Calculated properties

When MoSe12Ti3W2 (P-62m, No. 189) is calculated with DFT-LDA (remark: doubtful: it includes the strain energy of another functional's geometry), the TiMoSe4–TiWSe4 mixing energy (P-6m2 endmembers as reference) is -0.540 meV atom⁻¹.